{"formula": "bare C54-phase TiSi₂(001)", "case": "MoCl5 adsorbed on a full inhibitor layer of butanal (bound by butanal → C4H7O* + H*; 3.8 per nm²), less one molecule per cell,, surface cell area 1.57 nm²", "xc": "r²SCAN+rVV10", "remark": "a better pose may have been missed; the slab has a lower form", "nearest-neighbor distance from the molecule's Cl to surface Ti [Å]": 2.53, "height of the precursor Mo atom above the topmost heavy atom of the undisturbed layer [Å]": -0.1, "q_Bader of the adsorbed molecule [e]": -0.78}